DFT results

Within r2SCANh, BaPb2TeO6 (No. 8) is found to have an average volume per atom of 16 Å³/atom. KMn2O4 (No. 6) was studied in r2SCAN+U, where its volumetric mass density equals 3.72 g/cm³ and its decomposition energy (negative if stable) equals 43 meV per atom. Within r²SCAN, Eu2C6HS (R3m) is found to have a ΔHf of -0.6 eV per atom. Within r²SCAN, PdTa2S6 (No. 12) is found to have a volumetric mass density of 5.93 g/cm³, a decomposition energy (negative if stable) of -30 meV per atom, a cohesive energy Ec of 5.14 eV per atom and an electronic DOS g(EF) of 0.05 per eV per atom.